Calculated properties

Calculations on Ge on C's site in 4H-SiC (space group P63mc) (4H polytype, hexagonal (h) C site, charge +1, 1 unpaired electron, no free-carrier scattering, 1e20 defects/cm³, averaged over directions) with PBEsol (partly with r2SCAN force constants) + T-matrix and Boltzmann transport (remark: the same calculation in r2SCAN missed its lab check on dopants that give free carriers; the defect's scattering is probably a little low; leaves out scattering by the defect's spin or reorientation; rough, as its electronic state depends on the k-points; sensitive to a small gap between the defect's levels) yield a lattice thermal conductivity κ<sub>L</sub> at room temperature for a boundary mean free path of 20 nm of 22.2 W/mK, a lattice thermal conductivity κ<sub>L</sub> at room temperature for a boundary mean free path of 100 nm of 42.8 W/mK and a lattice thermal conductivity κ<sub>L</sub> at room temperature for a boundary mean free path of 1000 nm of 68.8 W/mK.